First-principles data

According to r2SCAN, CoTa2 (space group I4/mcm) (biaxially strained by -3% in the (001) plane) has a lowest optical phonon frequency at Γ (imaginary shown as negative) of 109.8 cm^-1.

At the PBEsol level, Ga4HgSb4Te (space group R3m) (+2% strain along [11-20], no Poisson relaxation) shows a lowest optical phonon frequency at Γ (imaginary shown as negative) of 21.63 cm^-1.

At the EAM (force field) level, CuPt2W (space group P4/mmm) (+1.5% biaxial strain in (100), no Poisson relaxation) shows a lowest optical phonon frequency at Γ (imaginary shown as negative) of 64.46 cm^-1.

According to SevenNet-0 (machine-learned potential), Al3In2As2Sb3 (space group R3m) (biaxially strained by -3% in the (0001) plane) has a lowest optical phonon frequency at Γ (imaginary shown as negative) of 28.52 cm^-1.

According to r2SCAN, Cu2CdPbS2Se2 (space group C2) (on the lattice of Cu2CdGeS2Se2) has a lowest optical phonon frequency at Γ (imaginary shown as negative) of 32.07 cm^-1.

According to r2SCAN+D3(BJ), ZrTeS4 (space group P2/m) has a lowest optical phonon frequency at Γ (imaginary shown as negative) of 26.15 cm^-1.

According to Hartree-Fock, NbAlO4 (space group Pnc2) has a lowest optical phonon frequency at Γ (imaginary shown as negative) of 153.6 cm^-1.

According to r2SCAN, ZnTi2N (space group P63/mmc) (uniaxial strain ε = -2.4% along [1-100]) has a lowest optical phonon frequency at Γ (imaginary shown as negative) of 82.89 cm^-1.

At the rVV10 level, LaHBrI (space group R3m) (at the lattice parameters of LaFBrI) shows a lowest optical phonon frequency at Γ (imaginary shown as negative) of 75.74 cm^-1.

At the PBEsol level, Rh2MgBaN2 (space group P4/mmm) (at the lattice parameters of CaMgRh2N2) shows a lowest optical phonon frequency at Γ (imaginary shown as negative) of -71.50 cm^-1.

According to PET-MAD-S 1.6 (machine-learned potential), CaSrNBr (space group P63mc) has a lowest optical phonon frequency at Γ (imaginary shown as negative) of 53.52 cm^-1.

According to PBEsol, Pt3Nb (space group Pm-3m) has a lowest optical phonon frequency at Γ (imaginary shown as negative) of 107.2 cm^-1.

According to HSE12s, Cu3Au-type Mn3Ge (remark: doubtful) has a lowest optical phonon frequency at Γ (imaginary shown as negative) of 143.7 cm^-1.

At the r2SCAN level, SnGe4 (space group R3m) (-0.8% uniaxial strain along [0001]) shows a lowest optical phonon frequency at Γ (imaginary shown as negative) of 39.33 cm^-1.

According to PBEsol, Sn2Mg2Sr (space group I4/mmm) (uniaxial strain ε = -1.2% along [110]) has a lowest optical phonon frequency at Γ (imaginary shown as negative) of 42.78 cm^-1.

At the PBEsol level, Cu3AgIn (space group Cm) (at 10 GPa) shows a lowest optical phonon frequency at Γ (imaginary shown as negative) of 111.4 cm^-1.

At the r2SCAN level, Bi3O4Cl (space group P4/mmm) (at the lattice parameters of Bi3O4Br) shows a lowest optical phonon frequency at Γ (imaginary shown as negative) of 51.40 cm^-1, a mean high-frequency relative permittivity of 5.539, a polarization-averaged long-wavelength refractive index of 2.353 and a birefringence Δn (ne − no) of -0.175.

According to HSE06, BeZn4S3Te2 (space group R3m) has a lowest optical phonon frequency at Γ (imaginary shown as negative) of 35.44 cm^-1.

According to PET-OMAD-S (machine-learned potential), WTiSi2C4 (space group P3m1) has a lowest optical phonon frequency at Γ (imaginary shown as negative) of 90.32 cm^-1.

At the r2SCAN level, RbSnGaF6 (space group P1) (on the lattice of RbSnAlF6) (remark: doubtful) shows a lowest optical phonon frequency at Γ (imaginary shown as negative) of 30.31 cm^-1, a mean high-frequency relative permittivity of 2.483 and a polarization-averaged long-wavelength refractive index of 1.576.

At the PET-OMat-S (machine-learned potential) level, CsZn4BiAs2 (space group P4/mmm) (-1% uniaxial strain along [001]) shows a lowest optical phonon frequency at Γ (imaginary shown as negative) of -29.38 cm^-1.

According to PET-OMat-S (machine-learned potential), Mg2SeTe (space group P4/mmm) has a lowest optical phonon frequency at Γ (imaginary shown as negative) of 30.45 cm^-1.

According to PET-MAD-S 1.6 (machine-learned potential), AgKSiF6 (space group P312) has a lowest optical phonon frequency at Γ (imaginary shown as negative) of 30.21 cm^-1.

At the PET-OMat-S (machine-learned potential) level, Zn2STe (space group P3m1) shows a lowest optical phonon frequency at Γ (imaginary shown as negative) of 27.82 cm^-1.

According to PBEsol, Al2GaIn2As5 (space group R3m) (at a pressure of 1 GPa) has a lowest optical phonon frequency at Γ (imaginary shown as negative) of 33.74 cm^-1.

At the HISS level, GaAg2Sr (space group R-3m) shows a lowest optical phonon frequency at Γ (imaginary shown as negative) of 46.55 cm^-1.

According to r2SCAN, TiAl2MgO6 (space group R3) (-3.6% strain along [0001], no Poisson relaxation) has a lowest optical phonon frequency at Γ (imaginary shown as negative) of 268.9 cm^-1.

At the r2SCAN level, VSi2C3 (space group P3m1) shows a lowest optical phonon frequency at Γ (imaginary shown as negative) of 157.3 cm^-1.

At the PET-MAD-S 1.6 (machine-learned potential) level, Ag2RbCsBrCl3 (space group Cm) shows a lowest optical phonon frequency at Γ (imaginary shown as negative) of 31.76 cm^-1.

At the SevenNet-l3i5 (machine-learned potential) level, AlIrRuTa (space group Pmmm) shows a lowest optical phonon frequency at Γ (imaginary shown as negative) of 67.11 cm^-1.

At the HSE06 level, BiInS4 (space group P2/c) shows a lowest optical phonon frequency at Γ (imaginary shown as negative) of -75.60 cm^-1.

According to GFN1-xTB (tight binding), In5PAs3Sb (space group Imm2) has a lowest optical phonon frequency at Γ (imaginary shown as negative) of -26.75 cm^-1.